When Li2CdSiSeS2Te (P1) is calculated with r2SCAN, the harmonic mean of the directional hole effective masses is 1.071 m0, the maximum phonon frequency at Γ (simulation cell) is 509.2 cm^-1 and the ΔE_mix vs. Cm Li2CdSiSe3Te and Cm Li2CdSiS3Te is -2.312 meV/atom.
When tetragonal ordered Mg0.8Zn0.2O (I4/m) is calculated with PBEsol (remark: doubtful), the harmonic mean of the directional hole effective masses is 2.352 m0.